| formula | space group | system | theory | ionization energy [eV] |
|---|---|---|---|---|
| ZrCuSiAs-type LaZnAsO | - | (100) face, outermost layer LaZnAsO, subsurface LaZnAsO, from the bulk band edges | r2SCAN | 3.76 |
| RbNaTiO₃ (rubidium sodium titanium oxide) | C2/c, monoclinic | (010) face, outermost layer Rb, subsurface O, from the bulk band edges | HSE06 | 5.04 |
| CaTa4O11 | P6322 | (11-20) surface, ending in 2 O over half a plane of O, 2 Ta, 2 O, Ta and 2 O, from the bulk band edges | r2SCAN | 8.14 |
| GdScS₃ (gadolinium scandium sulfide) | Pnma, orthorhombic | (001) face, outermost layer 2 S, subsurface S, from the bulk band edges | HSE06 | 6.28 |